Simulation summary

formula	symmetry	case	functional	remark	result
tetragonal ThMn<sub>2</sub>Ge<sub>2</sub> (thorium manganese germanide)	I4/mmm	(100) face, 6.0 Å thick	PBEsol	-	total magnetic moment per atom 0.86 μB/atom
orthorhombic TiNb<sub>2</sub>TaSi<sub>4</sub> (titanium niobium tantalum silicide)	Pmm2	neutral antisite Ti on the Nb sublattice (Ti<sub>Nb</sub>) (next to 6 Si and 4 Ti), 32-site supercell	PBE	-	D(E) averaged from about 0.4 eV below to about 0.4 eV above E<sub>F</sub> 0.524 states/eV per atom
NiAs-type NiBi	-	(10-10) face, 7.2 Å thick	PBE	-	D(E) averaged from about 0.2 eV below to about 0.2 eV above E<sub>F</sub> 0.979 states/eV per atom
Bi2O2Se	I4/mmm	(101) surface, 11.0 Å film	LDA	-	specific surface energy 0.63 J/m²
hexagonal TiSe (titanium selenide)	P6<sub>3</sub>/mmc	(10-10) face, 5.8 Å thick	PBEsol	-	average nearest-neighbor distance ⟨d<sub>NN</sub>⟩ 2.530 Å; slab thickness between the outermost nuclei 4.875 Å; minimum atomic pair distance r<sub>min</sub> 2.516 Å
rhombohedral GeBi<sub>2</sub>Te<sub>4</sub>	R3m	-	PBEsol	-	orientationally averaged effective hole mass (harmonic average) 0.296 m_e
MgZnSnGeO6	R3	Cd substituting for Zn, 1 in 4	optB88-vdW	-	theoretical widest gap in the density of states around E<sub>F</sub> 2.302 eV; theoretical gap between the highest occupied and lowest unoccupied levels 2.302 eV
monoclinic Bi<sub>2</sub>InSbTe<sub>6</sub>	Cm	2D form, layer number N = 1	r2SCAN+D4	doubtful	ionisation energy 5.26 eV